Simulation summary

According to phonons alone in PBEsol, at 300 K, with spin-orbit coupling, Rh3InBi2 in No. 193 has a phonon-limited resistivity at 300 K, with spin-orbit coupling of 30.25 μΩ cm and a mean free path of electrons at 300 K, with spin-orbit coupling of 5.2 nm.

According to phonons alone in PBEsol, at 300 K, with spin-orbit coupling, PdAu in I41/amd has a phonon-limited resistivity at 300 K, with spin-orbit coupling of 4.44 μΩ cm and a mean free path of electrons at 300 K, with spin-orbit coupling of 30.8 nm.

At the phonons alone in PBEsol, at 300 K, with spin-orbit coupling level, Ta5VRe4 in No. 123 shows a phonon-limited resistivity at 300 K, with spin-orbit coupling of 5.32 μΩ cm and a mean free path of electrons at 300 K, with spin-orbit coupling of 31.3 nm.

At the phonons alone in PBEsol, at 300 K, with spin-orbit coupling level, TaNbRe in No. 107 shows a phonon-limited resistivity at 300 K, with spin-orbit coupling of 4.63 μΩ cm and a mean free path of electrons at 300 K, with spin-orbit coupling of 24.8 nm.